GaAl2BAs4 [Pmm2] | HSEsol | harmonic mean of the directional hole effective masses: 0.220 m_e
TaSiSb [P4/nmm] | DFT-LDA | E_f: -0.38 eV/atom
InAl2Y6Mg3 [Immm], under +3% shear between [010] and [001] | DFT (PBEsol) | density of states within about 0.4 eV of the Fermi energy: 0.633 states/eV per atom | elastic strain energy: 4.234 meV/atom | shear component of the stress tensor: 1.824 GPa
sulfur trioxide [P21/c] | HSE06+D3(BJ) (remark: without LO-TO splitting) | highest Γ-point phonon frequency: 1563 cm^-1
Al4Se3SH4 [P1] | r2SCAN meta-GGA (remark: doubtful) | electron effective mass m*: 0.81 m_e
CuNa2RbS2 [I4/mmm] | PBEsol+D3(BJ) | volume: 25.3 Å³ per atom
SnCdNaK [F-43m] | PET-OMat-S (machine-learned potential) | Hill-averaged shear modulus G_H: 7.00 GPa | polycrystalline Young's modulus (Hill): 18.84 GPa | elastic constant C11: 33.24 GPa | elastic constant C12: 13.92 GPa | elastic constant C44: 5.63 GPa | VRH Poisson's ratio: 0.346
ordered ZnGe0.5Si0.5Sb1.5P0.5 [P1] | r²SCANh | volume: 25.4 Å³ per atom
AlIn2P3 [P3m1] | PBEsol+D3(BJ) | calculated electronic band gap: 1.34 eV
Co2LuGe2 [I4/mmm], ε_[001] = -3%, uniaxial | r2SCAN meta-GGA | average Poisson strain: 1.023 %
Zn2BeHgS2Se2 [P2], under +3% shear between [001] and [010] | DFT (PBEsol) | lowest optical-branch frequency at the BZ center (negative for an imaginary mode): 47.00 cm^-1
copper indium telluride [R3m] | HSE06 hybrid DFT | lowest optical-branch frequency at the BZ center (negative for an imaginary mode): 33.49 cm^-1
CaLa2Zn3 [P4/mmm] | SevenNet-0 (machine-learned potential) | volume: 26.2 Å³ per atom
MgSiO3 post-perovskite [Cmcm], +1% uniaxial strain along [010] | r2SCAN meta-GGA | elastic strain energy: 1.038 meV/atom | σ (uniaxial, tension positive): 4.086 GPa
In2CuPd3 [P4/mmm] | MACE-MPA-0 (machine-learned potential) | E_f: -0.40 eV/atom
Mn2Co3Al [Cmmm], +1.5% biaxial strain in the (100) plane | DFT (PBEsol) | magnetization M: 1.34 μ_B/atom